Simulation summary

compound; symmetry; method; remark; formation enthalpy [eV per atom]; measured
ZnGa₂; I4/mcm; DFT-LDA; doubtful: it includes the strain energy of another functional's geometry; 0.08; -
GaInO₃; R3̄c; SevenNet-l3i5 (machine-learned potential); -; -1.58; -
ordered In₁.₅Al₀.₅O₃; Cm; GGA-PBE; doubtful: it includes the strain energy of another functional's geometry; -1.71; -
YNbO₄; P4̄m2; GGA-PBEsol; -; -3.08; -
MgO₂; P4₂/mnm; GGA-PBE; -; -0.84; MgO2 (Pa-3): formation enthalpy -622 kJ/mol, or -2.15 eV/atom (298 K)
rutile SnO₂; P4₂/mnm; r2SCAN meta-GGA; -; -1.88; formation enthalpy -577.6 kJ/mol (298 K)
NaYSi₂O₆; P4/mmm; GGA-PBEsol; -; -2.88; -
TiSnS4; Cm; r²SCAN+D3(BJ); -; -1.00; -